Calculated properties

HfZrO4 in Pc, gallium-titanium pair (GaHf–TiHf), polar orthorhombic phase, Hf and Zr in alternate (001) planes, charge -1 by r2SCAN (remark: such values missed their lab check, which had only other elements) -> initial-state chemical shift of the hafnium 4f binding energy for one atom 3.9 Å from the centre of the defect, referenced to the perfect lattice -0.25 eV, initial-state chemical shift of the zirconium 3d binding energy for one atom 5.2 Å from the centre of the defect, referenced to the perfect lattice -0.30 eV, initial-state chemical shift of the hafnium 4f binding energy for one atom 5.5 Å from the centre of the defect, referenced to the perfect lattice -0.34 eV